First-principles data

Q: What does r2SCAN+D3(BJ)-ATM give for the (110) surface of MgSc3Ru2 in P4/mmm (9.1 Å film)?
A: The specific surface energy is 1.88 J/m².